First-principles data

1. IrSn2 [I4/mcm]: r2SCAN, from the Fermi surface mean plasma frequency 5.15 eV
2. Pt2SbTe2 [R3m, no. 160]: r2SCAN+rVV10, from the Fermi surface mean plasma frequency 3.15 eV
3. FeHNi3 [Pm-3m, no. 221]: r2SCAN, from the Fermi surface mean plasma frequency 3.90 eV
4. PPdTi [Pnma, no. 62]: r2SCAN, from the Fermi surface mean plasma frequency 2.17 eV